Computed values

In5AlSb6 [#156], substitutional As impurity at the Sb site (site 4 of 6), 1 in 18; DFT (PBEsol); substitution energy: -0.11 eV
beta-Ti3Au, substitutional Cr impurity at the Au site, 1 in 8; SevenNet-l3i5 (machine-learned potential); substitution energy: 1.43 eV
Ti3NbCo8 [#8], substitutional Ag impurity at the Ti site (next to 12 Co and 4 Ti), 1 in 9; HSE06 hybrid DFT (remark: doubtful: it includes the strain energy of another functional's geometry); substitution energy: 1.82 eV
AgZn2GaSe4 [Pm], Cd substituting for Ga, 1 in 4; HSE06 hybrid DFT; substitution energy: 0.52 eV